Simulation summary

According to DFT (r2SCAN), FeB2 (210) (space group #62) (spin-paired calculation) has a work function of 4.60 eV.
At the DFT (r2SCAN) level, Ti2NbPd (space group P4/mmm) shows a net magnetization of 0.00 μB per atom.
At the r2SCAN+rVV10 level, the (10-10) surface of Hf2Fe3Si (space group P63/mmc) shows a specific surface energy of 2.93 J/m².
At the optB86b-vdW level, CuSbSe (space group #62) shows a calculated VBM–CBM gap of 0.00 eV.